First-principles data

clean c-TaN(100) with a distorted structure, O atom (bonded to C and Al, and to Ta of the surface) of intact adsorbed AlMe2(OiPr), 0.65 nm⁻² coverage
functional: PBEsol ΔSCF on r2SCAN+rVV10 geometries
remark: not checked against measurements; the thin slab distorts; the surface is metastable, as it has a lower form; the slab is probably too thin, so it may be 0.4 eV off
core-level O 1s binding-energy shift (relative to O bonded to C and Al in gaseous AlMe2(OiPr), after adding the adsorbate-free surface's work function): -0.69 eV

amorphous Ga-Zn mixed oxide with a molar Ga-to-Zn ratio of 2:1, O atom (of a hydroxyl; neighbours Ga at 1.88 Å (which has 5 O), Zn at 2.01 Å (5 O); H at 0.972 Å; 0.97 Å from the defect) at interstitial H (charge -1; as a hydroxyl; nearest metals Ga at 2.4 Å, Zn at 2.5 Å, Zn at 2.7 Å, Ga at 3.2 Å and Ga at 3.2 Å)
functional: LAK ΔSCF on r2SCAN geometries
remark: a learned potential made the glass; metals trap two of the electrons; without the cell's charged background, about 0.2 eV higher per unit of positive charge
O 1s XPS binding energy shift vs. the mean over O atoms in the defect-free film: 1.34 eV

Al2O3 on GaN(0001), O atom (bonded to 3 Al at 1.81 to 1.88 Å; 5.4 Å from the defect's centre; 3.2 Å into the amorphous Al2O3 from the interface at the Ga face (0001) of GaN) at an O vacancy (charge 0; 1.1 Å into the amorphous Al2O3 from the interface at the Ga face (0001) of GaN) in a stack
functional: HSE06 ΔSCF
remark: atoms' shifts narrowly missed their lab check; one small model of the interface; the glass has partly ordered; not converged with the cell's size
E<sub>B</sub>(O 1s, with defect) − E<sub>B</sub>(O 1s, same atom without defect): -0.14 eV

amorphous Al<sub>2</sub>O<sub>3</sub> with 7.2 OH groups/nm², O atom (bonded to H and P; accepting an H bond from O, donating an H bond to O) of intact adsorbed BuPO3H2, 0.45 nm⁻² coverage
functional: r2SCAN ΔSCF on r2SCAN+rVV10 geometries
remark: not checked against measurements; one small patch, and a learned potential made the glass; the surface is metastable, as it has a lower form
core-level O 1s binding-energy shift (relative to O bonded to H and P in gaseous BuPO3H2): -1.06 eV
initial-state part of the O 1s shift (relative to O bonded to H and P in gaseous BuPO3H2): 0.27 eV
final-state (screening) part of the O 1s shift (relative to O bonded to H and P in gaseous BuPO3H2): -1.33 eV

amorphous In-Ga-Zn oxide (In:Ga:Zn = 2:1:3), O atom (of a hydroxyl; neighbours Zn at 2.12 Å (which has 4 O), In at 2.24 Å (6 O), In at 2.26 Å (5 O); H at 1.006 Å; 1.01 Å from the defect) at interstitial H (charge -1; as a hydroxyl; nearest metals Zn at 2.6 Å, Zn at 2.6 Å, In at 2.6 Å, In at 2.8 Å and In at 2.8 Å)
functional: r2SCAN ΔSCF
remark: a learned potential made the glass; it may ionize in a larger cell; metals trap two of the electrons, and in HSE06 such forms are almost never as stable as charge +1; includes a lasting rearrangement of the glass; without the cell's charged background, about 0.2 eV higher per unit of positive charge
O 1s XPS binding energy shift vs. the mean over O atoms in the defect-free film: 0.66 eV

monoclinic HfO<sub>2</sub> [P2<sub>1</sub>/c], pair made of a substitutional W impurity at the Hf site and a substitutional Si impurity at the Hf site, charge +2, atom: O with 1 W at 1.87 Å and 2 Hf at 2.30 to 2.35 Å, 1.9 Å from the defect
functional: r2SCAN ΔSCF
remark: such values missed their lab check
O 1s core-level shift relative to the same site in the perfect crystal: 0.42 eV
O 1s binding energy minus its site-averaged value in the defect-free lattice: 0.67 eV
initial-state component of the oxygen 1s XPS chemical shift, referenced to the same crystallographic site in the defect-free host: 0.89 eV
final-state contribution to the O 1s core-level shift relative to the same site in the perfect crystal: -0.47 eV

monoclinic ZrO2 [P21/c], C on O's site next to interstitial H, charge +3, on the O site with 3 Zr at 2.05 to 2.16 Å, atom: O with 1 C at 1.46 Å and 3 Zr at 2.17 to 2.30 Å, 1.5 Å from the defect
functional: PBEsol ΔSCF on r2SCAN geometries
remark: such values missed their lab check
O 1s core-level shift relative to the same site in the perfect crystal: 2.39 eV
O 1s binding energy minus its site-averaged value in the defect-free lattice: 2.16 eV

a-InGaZnO (In:Ga:Zn = 10:1:1), O atom (neighbours Ga at 1.85 Å (which has 4 O), Zn at 1.99 Å (4 O), In at 2.17 Å (6 O), In at 2.43 Å (4 O); 3.06 Å from the defect) at an O vacancy holding two H (charge 0; as two H on metals; the missing O was bonded to 3 In and 1 Ga; nearest metals Ga at 1.8 Å, In at 2.3 Å, In at 2.4 Å, In at 2.5 Å and In at 3.6 Å)
functional: r2SCAN ΔSCF
remark: not checked against measurements; a learned potential made the glass; includes a lasting rearrangement of the glass
O 1s XPS binding energy shift vs. the mean over O atoms in the defect-free film: 0.23 eV

amorphous In-Ga mixed oxide with a molar In-to-Ga ratio of 2:1, O atom (neighbours In at 2.12 Å (which has 6 O), In at 2.15 Å (3 O), In at 2.19 Å (6 O); 3.67 Å from the defect) at an O vacancy (charge 0; the missing O was bonded to 4 In; nearest metals In at 1.8 Å, In at 2.1 Å, In at 2.3 Å, In at 2.7 Å and Ga at 3.7 Å)
functional: r2SCAN ΔSCF
remark: not checked against measurements; a learned potential made the glass
O 1s XPS binding energy shift vs. the mean over O atoms in the defect-free film: -0.38 eV

SiO2 on Si0.75Ge0.25(110) strained to Si, O atom (bonded to 1 B at 1.35 Å and 1 Si at 1.60 Å with an angle of 151°; bonded to the added B; 4.2 Å into the amorphous SiO2 from the interface) at a Si dangling bond (backed by three O) with B in place of the Si (charge 0; 4.1 Å into the amorphous SiO2 from the interface) in a stack
functional: PBEsol ΔSCF on HSE06 geometries
remark: atoms' shifts narrowly missed their lab check; one small model of the interface
O 1s binding energy shift relative to the average inside the defect-free amorphous SiO<sub>2</sub>: 0.02 eV
initial-state part of ΔE<sub>B</sub>(O 1s) w.r.t. the mean E<sub>B</sub> of interior sites in amorphous SiO<sub>2</sub> with the defect absent: -0.07 eV
final-state contribution to the O 1s core-level shift relative to the mean line inside defect-free amorphous SiO<sub>2</sub>: 0.09 eV

amorphous In-Zn oxide (In:Zn = 1:5), O atom (neighbours Zn at 1.97 Å (which has 4 O), Zn at 1.98 Å (4 O), Zn at 1.99 Å (4 O), In at 2.10 Å (5 O); 3.58 Å from the defect) at an O vacancy (charge +2; the missing O was bonded to 1 In and 2 Zn; nearest metals In at 2.1 Å, Zn at 2.3 Å, Zn at 2.4 Å, Zn at 3.1 Å and Zn at 3.1 Å)
functional: HSE06 ΔSCF on r2SCAN geometries
remark: not checked against measurements; a learned potential made the glass; without the cell's charged background, about 0.2 eV higher per unit of positive charge
O 1s XPS binding energy shift vs. the mean over O atoms in the defect-free film: 0.11 eV

a-Al<sub>2</sub>O<sub>3</sub>/a-SiO<sub>2</sub> stack, O atom (bonded to 1 H at 1.00 Å and 2 Al at 1.85 to 1.92 Å; bonded to the added H; 2.6 Å into the amorphous Al2O3 from the interface) at an O vacancy with added 2 H (charge +2; 1.8 Å into the amorphous Al2O3 from the interface) in a stack
functional: HSE06 ΔSCF
remark: atoms' shifts narrowly missed their lab check; one small model of the interface; includes a wider rearrangement of the stack
E<sub>B</sub>(O 1s, with defect) − E<sub>B</sub>(O 1s, same atom without defect): 2.60 eV

a-InGaZnO (In:Ga:Zn = 1:3:6), hydroxyl's O at interstitial H (charge +1)
functional: LAK ΔSCF on r2SCAN geometries
remark: a learned potential made the glass; without the cell's charged background, about 0.2 eV higher per unit of positive charge; some sites aren't minima in HSE06; some sites include a lasting rearrangement of the glass
O 1s ⟨ΔE<sub>b</sub>⟩ over 31 sites (zero at the mean O binding energy of the film without defects): 1.57 eV
O 1s chemical shift with respect to the average O 1s binding energy in the defect-free film, lowest of 31 sites: 0.56 eV
maximum ΔE<sub>B</sub>(O 1s) over 31 sites, referenced to the mean for O in the defect-free film: 2.71 eV
O 1s XPS binding energy shift from the oxygen average of the defect-free film, mean of the 7 sites coordinated to 1 Ga and 1 Zn: 1.65 eV
O 1s XPS binding energy shift from the oxygen average of the defect-free film, mean of the 3 sites coordinated to 1 Ga and 2 Zn: 1.86 eV
O 1s XPS binding energy shift from the oxygen average of the defect-free film, mean of the 3 sites coordinated to 1 In and 1 Zn: 1.13 eV

HfSiO4 [I41/amd], vacancy of O next to a vacancy of O, charge -2, atom: O with 1 Si at 1.58 Å and 1 Hf at 2.01 Å, 4.2 Å from the defect
functional: r2SCAN ΔSCF
remark: such values missed their lab check
O 1s binding energy shift with respect to the pristine bulk: -1.33 eV
O 1s BE shift due to initial-state effects, relative to the perfect lattice: -1.33 eV
final-state contribution to the O 1s core-level shift relative to the perfect crystal: 0.00 eV

a-ZrO<sub>2</sub>/a-Al<sub>2</sub>O<sub>3</sub> stack, O atom (bonded to 3 Zr at 2.05 to 2.11 Å; 3.4 Å from the defect's centre; 4.9 Å into the amorphous ZrO2 from the interface) at interstitial H (charge +1; 4.1 Å into the amorphous ZrO2 from the interface) in a stack
functional: HSE06 ΔSCF
remark: atoms' shifts narrowly missed their lab check; one small model of the interface
E<sub>B</sub>(O 1s, with defect) − E<sub>B</sub>(O 1s, same atom without defect): 0.19 eV

bare, unpassivated (100) TiN, O atom (bonded to W, and to Ti of the surface) of intact adsorbed WOCl4, 0.86 nm⁻² coverage
functional: r2SCAN ΔSCF on r2SCAN+rVV10 geometries
remark: not checked against measurements
BE(O 1s) + Φ(adsorbate-free surface) − BE(O 1s, O bonded to W in WOCl<sub>4</sub> gas): -5.97 eV
O 1s BE shift, initial-state part (adsorbate-free surface WF added, reference: O bonded to W in gas-phase WOCl<sub>4</sub>): -3.17 eV
electronic relaxation part of the work-function-corrected oxygen 1s XPS shift vs. O attached to W in WOCl<sub>4</sub> vapour (Φ of the adsorbate-free surface added): -2.80 eV